First-principles data

* monoclinic hafnium oxide (P2₁/c, no. 14), C–Ta defect pair (C_O–Ta_Hf), charge -2, spin 1/2, on the O site with 4 Hf at a mean 2.20 Å, about C1 symmetry, nucleus: Hf with 6 O at 2.08 to 2.30 Å and 1 C at 2.15 Å, 3.9 Å from the atom with the most spin: HSE06 (remark: hardly checked against measurements for such a metal; the isotropic part lacks core polarization) principal ¹⁷⁷Hf hyperfine value (smallest in size) 9.64 MHz, principal ¹⁷⁷Hf hyperfine value (middle in size) 11.2 MHz, principal ¹⁷⁷Hf hyperfine value (largest in size) 13.3 MHz